DFT results

Q: What does r2SCAN+rVV10 give for initially bare Ta(110), after adsorbing 6.5 O per nm² (0.92 nm² cell) (remark: from a provisional projection)?
A: The average ICOHP of the O-Ta bonds for added O coordinated to 3 Ta is -4.78 eV and the average O–Ta ICOBI of added O atoms coordinated to 3 Ta is 0.58.